Computed values

Within HSE06+SOC, electron transport in MoW<sub>3</sub>Te<sub>2</sub>Se<sub>6</sub> (P-6m2) is found to have a peak relaxation-time-normalized power factor at 300 K of 25 ×10¹⁰ W/(m K² s), a peak relaxation-time-normalized power factor at 600 K of 50 ×10¹⁰ W/(m K² s) and a peak relaxation-time-normalized power factor at 900 K of 74 ×10¹⁰ W/(m K² s).
Within r2SCAN, Os<sub>2</sub>GdSi<sub>2</sub> (I4/mmm) is found to have an Os quadrupolar coupling magnitude of 387 MHz and a highest pure quadrupole resonance frequency of osmium of 193 MHz.
Within HSE06+SOC, holes in Cu2InGaSe4 (I-42m) is found to have a Seebeck coefficient at 300 K and a carrier concentration of 1e+18 cm⁻³ of 489 μV/K, a Seebeck coefficient at 300 K and a carrier concentration of 1e+19 cm⁻³ of 297 μV/K, a Seebeck coefficient at 300 K and a carrier concentration of 1e+20 cm⁻³ of 134 μV/K and a Seebeck coefficient at 300 K and a carrier concentration of 1e+21 cm⁻³ of 56 μV/K.
V6FeSi (Pm-3) was studied in r2SCAN, where its mean spins by Hirshfeld partitioning (Fe) equals 1.45 μB.